[transition-state theory on r²SCAN+rVV10] clean (111) surface of copper, reaction Ru(dmbd)(CO)3 → Ru(dmbd)(CO)2* + CO* (Ru(dmbd)(CO)3 = tricarbonyl(2,3-dimethylbutadiene)ruthenium) at a full inhibitor layer of acetylacetone (enol) (bound by Hacac → C5H7O2* + ½ H2; 2.7 per nm²), less one molecule per cell,, supercell area 1.48 nm², p_gas = 10 Pa (remark: not checked against measurements; from a constrained structure, not a true saddle; the inhibitors move aside, over an unknown barrier; with estimated vibrations): activation energy of the reaction from the adsorbed state, from the local Arrhenius slope at 250 °C = 0.25 eV, log10(A / s⁻¹) for the reaction from the adsorbed state at 250 °C = 11.1, base-10 logarithm of the unimolecular rate constant from the adsorbed state in s⁻¹ at 250 °C = 8.6, log kb (base 10, backward reaction, s⁻¹) at 250 °C = 6.8, log10 of the forward rate per site in s⁻¹ at 250 °C, ignoring the reverse reaction = 3.2
[B2GP-PLYP-D3(BJ)//ωB97X-D3(BJ)] gas-phase dissociative ionization e⁻ + SnH2Me2 → SnHMe2⁺ + H + 2 e⁻ (remark: not checked against measurements): thermochemical onset at 0 K = 9.80 eV
[ωB97M-V//ωB97X-D3(BJ)] gas-phase DEA pathway of SiCl3(NSi2H6) with SiCl3⁻ as the ionic fragment and NSi2H6 as the neutral fragment (remark: not checked against measurements): thermochemical onset at 0 K = 1.98 eV
[r²SCAN ΔSCF on r²SCAN+rVV10 geometries] clean (100) surface of silicon with p(2×2) ordering of buckled dimers, C atom (in CH3; bonded to 3 H, and to Si of the surface) of reacted ZnMe2 (split into CH3Zn (on Si) and CH3 (on Si)), at a coverage of 0.85/nm² (remark: not checked against measurements; other products may be lower): core-level C 1s binding-energy shift (relative to C bonded to 3 H and Zn in gaseous ZnMe2) = -0.38 eV, initial-state part of the C 1s shift (relative to C bonded to 3 H and Zn in gaseous ZnMe2) = 1.40 eV, final-state (screening) part of the C 1s shift (relative to C bonded to 3 H and Zn in gaseous ZnMe2) = -1.78 eV
[RPBE//rev-vdW-DF2] reaction cyclo[CH2CH2CH2CHCHCH]* → chd* + H* on Si-terminated tetragonal WSi2(112), chd: 1,3-cyclohexadiene (remark: not checked against measurements): surface reaction energy ΔE, each adsorbate in its own cell = -0.29 eV
[rev-vdW-DF2//r²SCAN+rVV10] bare beta-Ga2O3(010), ligand transfer O* + Hacac → O-H* + acac*, which hands acac to a top Ga atom (originally bonded to 3 O), 1.37 nm^2 surface supercell (remark: not checked against measurements; the surface is metastable, as it has a lower form): adsorption energy before reaction (negative if bound) = -1.60 eV, reaction energy referenced to the separated reactants = -2.82 eV
[r²SCAN+rVV10] supported Rh_6 cluster on NH2- and NH-covered β-Si3N4(10-10) (4.5 and 4.5 per nm², respectively), minimum-energy configuration found, non-reacted with the surface (remark: this method missed its lab check; an atom lies within the surface; may include a change of the surface itself): energy to remove one atom from the cluster as an isolated adatom = 2.10 eV
[PBE0-D3(BJ)/SMD//B3LYP-D4] aqueous Ge(SiH3)2F-SiH3 + OH⁻ reaction (Ge–Si cleavage, SiGe cluster model), 1 M etchant, 3 more waters treated explicitly, associative channel (remark: this method missed its lab check; the change with temperature is unreliable; ωB97M-V's barriers for Ge and SiGe are far above those from measured etch rates): log10 of the per-bond transition state theory rate in s⁻¹ at 80 °C in 1 M etchant = -4.9
[LAK on r²SCAN geometries] amorphous InGaZnO4 of low density (5.24 g/cm³), O atom (bonded to 2 Ga and 1 Zn; 2.60 Å from the defect) at interstitial H (charge -1; as H on metal; nearest metals Ga at 1.6 Å, Zn at 1.8 Å, Ga at 3.0 Å, Zn at 3.2 Å and Ga at 3.3 Å) (remark: such values missed their lab check; a learned potential made the glass; usually not the lowest form at this charge): C_Q (e²qQ/h) of ¹⁷O = -3.78 MHz
[ωB97M-V//r²SCAN+rVV10] amorphous Ta2O5 with 4.7 OH per nm², reaction [C6H5N]H* + Hf(NMe2)4 → [C6H5N]Hf(NMe2)3* + HNMe2 (Hf(NMe2)4 = tetrakis(dimethylamido)hafnium) at a full inhibitor layer of aniline (bound by aniline + OH* → C6H6N* + H2O; 3.9 per nm²), less one molecule per cell,, 1.27 nm² cell (remark: not checked against measurements; one patch of a glass that a learned potential made; the slab has a lower form): ΔE, separated reactants → adsorbed products = -0.86 eV, ΔE_rxn (separated reactants → separated products) = -0.40 eV
[PBEsol (partly with r²SCAN force constants) + T-matrix and Boltzmann transport] zinc-blende BP, F replacing P (FP), q = +1, spin 1/2, with off-center relaxation of F, defects at 1×10²⁶ m⁻³, 300 K, single-mode relaxation-time approximation, phonon-electron scattering omitted (remark: the same calculation in r2SCAN missed its lab check on dopants that give free carriers; leaves out scattering by the defect's spin or reorientation; from a small supercell, whose images affect the defect strongly): vibrational frequency below which modes carry 50% of the phonon heat flux = 2.6 THz, phonon MFP Λ at κ_cum/κL = 50% = 800 nm
[HSE06 (partly with r²SCAN force constants) + T-matrix and Boltzmann transport] 4H-SiC (P63mc), B on Si's site, 4H polytype, hexagonal (h) Si site, charge -1, no free-carrier scattering, averaged over directions (remark: the same calculation in r2SCAN missed its lab check on dopants that give free carriers; the defect's scattering is probably a little low): kL (300 K, defect conc. 1e17 cm⁻³) = 471 W/m-K, lattice component of the thermal conductivity at 300 K with 1 × 10¹⁸ defects per cm³ = 470 W/m-K, κph (T = 300 K, n_def = 1 × 10¹⁹ cm⁻³) = 460 W/m-K, lattice thermal conductivity at 300 K for a defect concentration of 1 × 10²⁰ cm⁻³ = 394 W/m-K, lattice part of the thermal conductivity at 300 K with 1 × 10²¹ defects per cm³ = 231 W/m-K
[r²SCAN+rVV10] antipolar Pbca HfO2 (100) slab in vacuum (6 cation layers), indices for (a, b, c) = (10.0, 5.2, 5.0) Å, 2 HCl(ads) per 26 Å² on each side (remark: not checked against measurements): ECoN in cation layer 1 from the surface (mean of both sides) = 6.7, ECoN in cation layer 2 from the surface (mean of both sides) = 6.9, ECoN in cation layer 3 from the surface (mean of both sides) = 6.9
[r²SCAN + defect scattering theory] Al3Nb (I4/mmm), Cu on Nb's site, D022 structure (remark: not checked against measurements; only the initial slope, as a whole at.% may add far less; may not be converged with the cell's size): Tr(Δρ0)/(3c) (c → 0) = 90.4 μΩ cm per at.%, dρ_0,a/dc (c → 0) = 102 μΩ cm per at.%, Δρ0,c per at.% in the dilute limit = 67.4 μΩ cm per at.%
[harmonic transition-state theory on rev-vdW-DF2] dissociation step *Al(CH3)3Br → *Al(CH3)2Br + *CH3 on the (110) facet of W (remark: this method missed its lab check on barriers; a bond is so stretched that an adsorbate may be little more than its pieces; a reactant or product has no intact minimum): log10(kf/s⁻¹) at 200 °C = 12.4, log10(kf/s⁻¹) at 300 °C = 12.4, log10(kf/s⁻¹) at 400 °C = 12.5
[r²SCAN+rVV10] Mo2 cluster adsorbed on clean GaAs(110), lowest energy found, reactions with the surface allowed (remark: it reacts with the surface, and a lower structure may well be missing): minimum Mo–Mo distance within the cluster = 2.23 Å, shortest adsorbate–As(surface) distance = 2.52 Å, cluster net charge from Bader analysis = 1.01 e, cluster net spin magnetic moment from Hirshfeld analysis = 0.0 μ_B, adhesion energy relative to the free cluster frozen in its supported geometry (positive = bound) = 4.56 eV